When a substitutional nickel impurity (Ni_{Co}) in face-centered cubic cobalt (12.5% Ni) is calculated with LDA, the near-Fermi-level density of states (DOS, window half-width ≈ 0.4 eV) is 1.205 states/eV per atom, the spin polarisation in the vicinity of the Fermi level is -61.05 %, the total spin moment ms of the cell is 11.91 μB and the largest local magnetic moment (spin contribution) is 1.661 μB. When TaWSi₂C₄ in P3m1 is calculated with r²SCAN+rVV10, the near-Fermi-level density of states (DOS, window half-width ≈ 0.4 eV) is 0.338 states/eV per atom. We ran PBE on chlorine substituting for boron (Cl_{B}) (next to 6 Cr and 3 Ti) in TiCrB in P-62m (16.7% Cl) and found that its near-Fermi-level density of states (DOS, window half-width ≈ 0.4 eV) is 0.722 states/eV per atom, its spin polarisation in the vicinity of the Fermi level is -16.76 %, its total spin moment ms of the cell is 5.926 μB and its largest local magnetic moment (spin contribution) is 1.002 μB. When Hf substituting for Zr (11-fold site) in Zr6CuBi2 in P-62m (16.7% Hf) is calculated with PBE, the near-Fermi-level density of states (DOS, window half-width ≈ 0.4 eV) is 0.791 states/eV per atom. When Pd₂BiSb in P-6m2 is calculated with r2SCAN, the near-Fermi-level density of states (DOS, window half-width ≈ 0.4 eV) is 0.482 states/eV per atom. When the neutral iridium self-interstitial (Irᵢ) in RuIrBr₆ in P-31m (24-atom cell) is calculated with PBE+D3(BJ) (remark: doubtful), the near-Fermi-level density of states (DOS, window half-width ≈ 0.4 eV) is 0.460 states/eV per atom. When antimony substituting for tellurium (Sb_{Te}) in MoReS₃Te in P3m1 (1 in 4) is calculated with optB88-vdW, the near-Fermi-level density of states (DOS, window half-width ≈ 0.4 eV) is 0.272 states/eV per atom. When platinum substituting for copper (Pt_{Cu}) in θ-CuGa₂ in P4/mmm (under -0.75% of biaxial strain in the (001) plane, 12.5% Pt) is calculated with PBEsol, the near-Fermi-level density of states (DOS, window half-width ≈ 0.4 eV) is 0.260 states/eV per atom. We ran r2SCAN on a neutral Ni vacancy in RuNiAl2 in P4/mmm (32-atom cell) and found that its near-Fermi-level density of states (DOS, window half-width ≈ 0.4 eV) is 0.338 states/eV per atom. When arsenic substituting for sulfur (As_{S}) (next to 3 Nb) in NbMoS₄ in P-6m2 (1 in 16) is calculated with r2SCAN, the near-Fermi-level density of states (DOS, window half-width ≈ 0.4 eV) is 0.381 states/eV per atom. When Fe₇CoNi₆ in P4/mmm is calculated with PBEsol, the near-Fermi-level density of states (DOS, window half-width ≈ 0.4 eV) is 0.959 states/eV per atom, the spin polarisation in the vicinity of the Fermi level is -19.02 % and the largest local magnetic moment (spin contribution) is 2.504 μB. When NiAs-type AuSn is calculated with TPSS (remark: doubtful), the near-Fermi-level density of states (DOS, window half-width ≈ 0.4 eV) is 0.329 states/eV per atom.